Calculated properties

1. C5H12Cl2N4OZn in P-1, at 6 GPa: PET-OMat-S+D3(BJ) (machine-learned potential) minimum optical phonon frequency ω_min at the Γ point (imaginary modes negative) 59.54 cm⁻¹
2. Sc3Fe2Ru6Ni in R-3m: PET-OMat-S (machine-learned potential) minimum optical phonon frequency ω_min at the Γ point (imaginary modes negative) 68.85 cm⁻¹
3. CrV2MoO6 in R3, no. 146: PBEsol total magnetic moment per atom 0.06 μ_B/atom
4. Hf4C3Se in Cmmm: LDA (VWN) theoretical E_gap 0.00 eV
5. Ge2H2Cl4 in P2_1/c, no. 14: r²SCAN+rVV10 volume per atom 22.9 Å^3/atom
6. C8H14O4 in P1, no. 1, +1% biaxial strain in the (010) plane: r²SCAN+D3(BJ) (remark: doubtful) hole effective mass (harmonic mean over directions) 3.740 m0
7. KTlO in C2/m, no. 12: mBJ theoretical E_gap 2.15 eV
8. Sn2SiSe3S in Cc, no. 9: PBEsol volume per atom 27.3 Å^3/atom
9. PbHgS2 in P3m1, no. 156: r2SCAN theoretical density 6.413 g/cm3, average nearest-neighbor distance 2.636 angstrom, lattice parameter a 4.213 angstrom, unit-cell parameter c 7.950 angstrom, mean distance between the mercury site and the 4 closest atoms 2.578 angstrom
10. D022 NbAl3 in I4/mmm: rSCAN (remark: doubtful: it includes the strain energy of another functional's geometry) energy per atom referenced to the Pm-3m structure -169.7 meV per atom
11. Y4AsN2Se in P2/m, no. 10: HSE06 bulk modulus K 117 GPa
12. V3Si5C8 in P3m1: PET-OMat-S (machine-learned potential) volume per atom 11.0 Å^3/atom
13. PbSnTe2 in P4/mmm, no. 123: r2SCAN volume per atom 33.7 Å^3/atom
14. ZnNi5 in Cmmm, +3% uniaxial strain along [100]: PBEsol maximum distance from Ni to its first-shell neighbors 2.519 angstrom, mean strain normal to the load axis -1.056 %
15. C14H24CoN2O15As4 in C2/c, no. 15: r²SCAN+rVV10 total magnetic moment per atom 0.05 μ_B/atom
16. LaRu2AsP in I4mm, no. 107: PBEsol lattice parameter a 4.085 angstrom, unit-cell parameter c 10.58 angstrom, theoretical density 8.410 g/cm3, average nearest-neighbor distance 2.513 angstrom
17. AgYF4 in P4/mmm, no. 123, on the lattice of AgSbF4: HSE06 photon energy at which the absorption coefficient reaches 10 μm⁻¹ 7.614 eV, reflectance R at λ = 589 nm 4.024 %, 589 nm refractive index 1.502, imaginary part of the refractive index at 589 nm 0.000, 193 nm refractive index 1.648, imaginary part of the refractive index at 193 nm 0.024
18. AlBr2I in C2/m, no. 12: LDA theoretical E_gap 2.91 eV
19. Nb2W5 in R-3m, no. 166: TPSS near-Fermi-level density of states (DOS, window half-width ≈ 0.2 eV) 0.409 states/eV per atom
20. NaCrF6 in Fm-3m, no. 225, on the lattice of NaMoF6: PBEsol DOS spin polarization near EF 100 %, maximum spin magnetic moment on a single atom 0.974 Bohr magnetons
21. Y3Tl in Pm-3m, -0.75% biaxial strain in the (111) plane: OFR2 volume per atom 27.5 Å^3/atom
22. MgGa2GeO6 in R-3, no. 148: LDA volume per atom 10.3 Å^3/atom
23. WRu4Al3 in I4/mmm: HSE06 near-Fermi-level density of states (DOS, window half-width ≈ 0.2 eV) 0.206 states/eV per atom
24. Y5NiSe4 in I4/m, no. 87: r2SCAN E_f -1.73 eV per atom